Compound & Symmetry & Case & measured & Functional & Calculated band gap [eV] \\
\hline
wurtz-stannite MgCu$_2$SiS$_4$ & - & (001)-plane biaxial strain: +1.5% & unstrained MgCu2SiS4 (orthorhombic, Pmn21): band gap 3.2 eV & r²SCAN0 & 3.99 \\
Hf$_2$SnGeO$_8$ & Cmm2 & - & - & HSE06 hybrid DFT & 4.36 \\
Sc$_4$PAsBiSb & P2/m & - & - & N12-SX & 0.00 \\
BaRhGa & P4/nmm & with the lattice vectors of SrRhGa & - & HSE06 hybrid DFT & 0.00 \\
PdSbAs & Pmn21 & - & - & HSE06 hybrid DFT & 0.00 \\
VRu$_2$Zn & P4/mmm & - & - & HSE06 hybrid DFT & 0.00 \\
Sr$_4$InGa$_5$Si$_2$ & Imm2 & with the lattice vectors of Ba$_4$InGa$_5$Si$_2$ & - & DFT (PBEsol) & 0.00 \\
V3S2 & I4/mmm & - & - & DFT (PBEsol) & 0.00 \\
SrBi$_2$O$_6$ & P-31m & - & optical gap 2.0 eV (diffuse reflectance) & RS-DDH & 3.24 \\
Ti3Hf & P63/mmc & - & - & HSE06 hybrid DFT & 0.00 \\
RbIBr$_2$ & P6$_3$/mmc & with the lattice vectors of KIBr$_2$ & - & SCAN & 2.12 \\
NiPtCl6 & R-3 & - & - & TASK & 1.03 \\
BeCdSe$_2$ & Cm & (010)-plane biaxial strain: -0.75% & - & mBEEF & 2.31 \\
InAl$_2$P$_2$Sb & Cm & - & - & HSE06 hybrid DFT & 1.70 \\
Sr$_2$OPo & P4/nmm & - & - & HSE06 hybrid DFT & 2.64 \\
CaMg5N2Bi2 & I4/mmm & - & - & MVS & 1.12 \\